formula  space group  system  theory  density of states within about 0.2 eV of the Fermi level [states/eV per atom]
LaB6 (lanthanum hexaboride)  Pm-3m, cubic  (110) facet, thickness t = 11.7 Å  PBEsol  0.210